DFT results

| Compound | Space group | Method | Result |
|---|---|---|---|
| Rb₂BaOsO₄ | I-4, No. 82 | r2SCAN shifted to the HSE06 gap | refractive index at 589 nm (E ⊥ c) 2.17; index of refraction for c-polarized light (589 nm) 1.94 |
| TaNb₆Ir | Cmmm, No. 65 | r²SCAN | ρλ figure of merit along the worst transport axis 10.9 ×10⁻¹⁶ Ω m² |